formula, system, method, remark, thermochemical threshold E_th(0 K) [eV]
process Nb(SiH3)F4(g) + e⁻ → Nb(SiH3)F3(g) + F⁺(g) + 2e⁻, -, r²SCAN-D4//ωB97X-D3(BJ), not checked against measurements, 22.94
the gas-phase dissociative ionization e⁻ + dmp → (CH3)2NCH2CH2⁺ (rearranged) + CH2 + 2 e⁻, parent molecule: 3-dimethylaminopropyl radical, ωB97M-V//ωB97X-D3(BJ), not checked against measurements, 8.87
the gas-phase dissociative ionization e⁻ + Mo(iPr)F5 → Mo(iPr)F4 + F⁺ + 2 e⁻, -, PBE0-D3(BJ)//ωB97X-D3(BJ), not checked against measurements, 20.70
gas-phase dissociative ionization e⁻ + GaMe(NiPr2) → Ga(NiPr2)⁺ + CH3 + 2 e⁻, -, PBE0-D3(BJ)//ωB97X-D3(BJ), not checked against measurements, 8.04
the gas-phase dissociative ionization e⁻ + SiF3Br → SiF3⁺ + Br + 2 e⁻, -, PBE0-D3(BJ)//ωB97X-D3(BJ), not checked against measurements, 13.40
"dissociative attachment (e + NiCl → Ni + Cl⁻, gas phase)", -, CCSD(T)//ωB97X-D3(BJ), not checked against measurements, 0.27
the gas-phase ion-pair formation e⁻ + Ru(CO)2(PF3) → Ru(CO)2⁺ + PF3⁻ + e⁻, -, B2GP-PLYP-D3(BJ)//ωB97X-D3(BJ), not checked against measurements, 9.86
process WCl2(OH)(g) + e⁻ → WCl(OH)(g) + Cl⁺(g) + 2e⁻, -, CCSD(T)//ωB97X-D3(BJ), not checked against measurements; a ground state's spin is unsure, 17.09
gas-phase dissociative electron attachment e⁻ + Se(OH)(OiPr) → Se(OiPr) + OH⁻, -, PBE0-D3(BJ)//ωB97X-D3(BJ), not checked against measurements, 1.19
gas-phase dissociative electron attachment e⁻ + GeEt4 → GeEt3⁻ + C2H5, -, B2GP-PLYP-D3(BJ)//ωB97X-D3(BJ), not checked against measurements, 2.00
the gas-phase dissociative ionization e⁻ + MoCl5(SMe) → MoCl4(SMe) + Cl⁺ + 2 e⁻, -, PBE0-D3(BJ)//ωB97X-D3(BJ), not checked against measurements, 14.17
the gas-phase ion-pair formation e⁻ + InFBr2 → InFBr⁺ + Br⁻ + e⁻, -, CCSD(T)//ωB97X-D3(BJ), not checked against measurements, 8.22